Computed values

Task: estimate the rev-vdW-DF2 result for the band of the Hf-Cl stretch of Cl bonded to Hf (one mode per cell) at the reacting site after the step HfCl4 → HfCl3* + Cl* on bare monoclinic ZrO2(-111) (1.3 nm² cell) (remark: such values missed their lab check in r2SCAN+rVV10; the product may have lower forms; less sure, as it couples to atoms that were held).
Answer: harm. freq. 385 cm⁻¹

Q: What does PBEsol on HSE06 geometries give for the carbon–vacancy complex (C_N–V_N) in BN (boron nitride) (No. 216) (charge -1, spin 1/2, about Cs symmetry, nucleus: C with 4 B at 1.56 to 1.59 Å, part of the defect, 3.86 Å from the atom with the most spin)?
A: The A_iso(¹³C) is -2.88 MHz, the ¹³C anisotropic hyperfine parameter b (A∥ = a + 2b) is 0.76 MHz and the net spin within the atom's Voronoi cell is 0.001 electrons.

Q: What does G0W0@r²SCAN + r²SCAN relaxation energies give for a lithium atom occupying a dysprosium lattice site (Li_Dy) in cubic dysprosium sesquioxide (on the 8a site with 6 O neighbours at a mean 2.28 Å) (remark: the host's gap may be too narrow; the carriers probably lie mostly on the host's atoms; not converged with the cell's size; not checked against measurements; 4f levels left out)?
A: The (+2/+1) charge transition level above the VBM is 1.32 eV.

Task: estimate the HSE06 on r²SCAN geometries result for a Zn atom (bonded to 3 O and 1 H; to 4 O without the defect; 1.93 Å from the defect) at an O vacancy holding two H (charge 0; as two H on metals; the missing O was bonded to 1 In and 3 Zn; nearest metals In at 2.0 Å, Zn at 2.1 Å, Zn at 2.1 Å, Zn at 2.3 Å and In at 3.3 Å) in amorphous In-Zn mixed oxide with a molar In-to-Zn ratio of 1:3 (remark: such values missed their lab check; a learned potential made the glass).
Answer: electric quadrupole interaction constant C_Q(⁶⁷Zn) 29.5 MHz

Q: What does HSE06 on r²SCAN geometries give for an In atom (bonded to 5 O; 3.42 Å from the defect) at interstitial H (charge -1; as a hydroxyl; nearest metals Ga at 2.6 Å, In at 2.7 Å, In at 2.8 Å, In at 3.0 Å and In at 3.4 Å) in amorphous In-Ga-Zn oxide (In:Ga:Zn = 3:2:1) (remark: such values missed their lab check, which had only other elements; a learned potential made the glass; it may ionize in a larger cell; metals trap two of the electrons, and in HSE06 such forms are almost never as stable as charge +1)?
A: The nuclear quadrupole interaction constant C_Q(¹¹⁵In) is 300 MHz.

Q: What does r²SCAN give for an O atom (bonded to 1 Ga and 2 Zn; 3.14 Å from the defect) at an O vacancy holding one H (charge +1; as H on metal; the missing O was bonded to 1 Ga and 3 Zn; nearest metals Ga at 1.8 Å, Zn at 2.0 Å, Zn at 2.3 Å, Zn at 2.8 Å and Ga at 3.4 Å) in amorphous In-Ga-Zn oxide (In:Ga:Zn = 1:3:6) (remark: such values missed their lab check; a learned potential made the glass)?
A: The NQCC C_Q for ¹⁷O is 5.32 MHz and the η (EFG) is 0.45.

Q: What does HISS give for Bi on La's site in hexagonal La2O3 (P-3m1) (net spin 0 μB at charge 0 and 1 μB at charge -1, in a metastable form at charge 0) (remark: one charge is never the lowest (negative U); such values missed their lab check)?
A: The Franck–Condon relaxation energy in charge state 0 after a vertical transition from charge state -1 is 1.58 eV, the Huang–Rhys S of the final charge state 0 after a vertical transition at the geometry of charge state -1 is 64, the effective phonon energy at charge 0, 0/-1 configuration coordinate is 21 meV and the effective phonon energy at charge -1, 0/-1 configuration coordinate is 23 meV.

Task: estimate the PBEsol ΔSCF on r²SCAN+rVV10 geometries result for an O atom (bonded to C, and to In of the surface) of intact adsorbed HCOOH on bixbyite-phase In2O3(111) after hydroxylation, with 3.4 OH/nm² in bridging positions (coverage 0.56 per nm²) (remark: not checked against measurements; at best metastable, as a reacted form is lower).
Answer: E_B(O 1s) − E_B(O 1s, O bonded to C in HCOOH gas) -3.73 eV

Q: What does HISS give for a Si dangling bond (backed by two Si and one O) with B in place of the Si near the interface of HfO2/SiO2 on Si(001) (0.5 Å into the Si from interface 4, the lower (001) face of Si against SiO2) (remark: one site in one model; shallow levels aren't counted)?
A: The single stable charge state over the full range of E_F in the Si gap is 0.00 e.

Q: What does r²SCAN on r²SCAN+rVV10 geometries give for the reaction Nb-O + NH3 → Nb-NH2 + H-O of one molecule with one Nb-O bond in vitreous Nb2O5 (at one 3.39 Å bond picked for a low transition state, with the attacked Nb bonded to 5 O, and the leaving O to 2 Nb at angles of 113° and 134° to the bond) (remark: barely checked against measurements; a learned potential made the glass; other bonds change too; probably about 0.2 eV too low, to judge by coupled cluster on molecules; the search is unsure in glasses with a metal; includes the molecule's move from another atom, where it may react more easily; the attacked bond doesn't fully break)?
A: The activation energy E_a from the lowest-energy pre-reaction state at the bond is 0.99 eV.

Q: What does r²SCAN with a full core hole give for an O atom (neighbours Ga at 1.77 Å (which has 4 O), Ga at 1.78 Å (4 O)) in amorphous Ga-Zn mixed oxide with a molar Ga-to-Zn ratio of 1:1 (defect-free, quenched sample 8, 1 eV broadening, energy scale calibrated to ZnO's measured peak) (remark: not checked against measurements; a learned potential made the glass)?
A: The peak absorption cross section at the oxygen K edge (1st peak out of 3) is 1.07 Mb, the maximum cross-section σ_max of O K-edge absorption peak 2 of 3 is 0.46 Mb and the O K-edge absorption cross section at the 3rd of 3 peaks is 0.47 Mb.

Task: estimate the PBEsol on r²SCAN+rVV10 geometries result for an MFM capacitor at 0 V (ferroelectric: Pca21 Hf0.5Zr0.5O2 (111), both electrodes: Pt (111)) (6 cation planes thick, ordered alloy, fcc Pt strained to fit the film, abrupt single-domain model, polarization counted from cubic fluorite, with La in place of all the outermost cations and 1/2 O removed for each outermost cation at its top interface) (remark: not checked against measurements; an electrode reconstructed).
Answer: interface-averaged electron Schottky barrier in the up-polarized state minus that in the down-polarized state -0.13 eV and E_up − E_down per unit area 0.00 J/m^2

Task: estimate the HSE06 result for a copper atom occupying a cadmium lattice site (Cu_Cd) in CdTe (cadmium(II) telluride) (in its lowest form at each charge) (remark: not checked against measurements).
Answer: ΔE_f (q = -1, E_F = E_VBM) at a hydrostatic volume change ΔV/V_0 = -1.5% -87 meV, ΔE_f (q = -1, E_F = E_VBM) at a hydrostatic volume change ΔV/V_0 = +1.5% 82 meV, formation energy shift for q = -1 at E_F = E_V under -2% in-plane biaxial strain on (001), energetically preferred orientation -136 meV, formation energy shift for q = -1 at E_F = E_V under +2% in-plane biaxial strain on (001), energetically preferred orientation -13 meV, E_form(ε = -1%) − E_form(ε = 0), uniaxial σ ∥ [110], q = -1, E_F = E_V, lowest-energy orientation -59 meV and E_form(ε = +1%) − E_form(ε = 0), uniaxial σ ∥ [110], q = -1, E_F = E_V, lowest-energy orientation -4 meV

Task: estimate the G0W0@ωB97X-D3(BJ)//ωB97X-D3(BJ) result for gaseous IrCp(CO)(N2) (name: carbonyl(cyclopentadienyl)(dinitrogen)iridium) (remark: not checked against measurements).
Answer: IE of occupied level 1, numbered from the top with degenerate levels merged 7.1 eV, IE of occupied level 2, numbered from the top with degenerate levels merged 8.1 eV, IE of occupied level 3, numbered from the top with degenerate levels merged 8.9 eV, IE of occupied level 4, numbered from the top with degenerate levels merged 9.6 eV, IE of occupied level 5, numbered from the top with degenerate levels merged 10.2 eV and IE of occupied level 6, numbered from the top with degenerate levels merged 10.7 eV

Task: estimate the ωB97M-V/SMD//B3LYP-D4 result for Si-Si scission by HF(aq) (Si model cluster: Si(SiH3)(OH)2-SiH3) (6 further explicit waters, etchant at 1 mol/L, associative path) (remark: this method missed its lab check; rough, as its top isn't a saddle).
Answer: Δ‡G at 25 °C (greatest increase from the reactants or any preceding local minimum) 62.9 kJ mol⁻¹, decadic logarithm of the Eyring–Polanyi rate per bond in s⁻¹ at 25 °C with etchant at 1 mol dm⁻³ 1.8 and base-10 logarithm of the second-order rate constant per bond in L/(mol·s) from the Eyring equation at 25 °C and infinite dilution 1.8

Q: What does PBEsol give for the band of the symmetric N-H stretch of weakly hydrogen-bonded NH2 bonded to Si (one mode per cell) at the reacting site after the step N-H* + Hf(NMe2)4 → N-Hf(NMe2)3* + HNMe2 on β-Si3N4(0001) with 6.0 NH2 and 6.0 NH per nm² (1.5 nm² cell) (remark: such values missed their lab check in r2SCAN+rVV10; the product may have lower forms)?
A: The harm. freq. is 3394 cm⁻¹.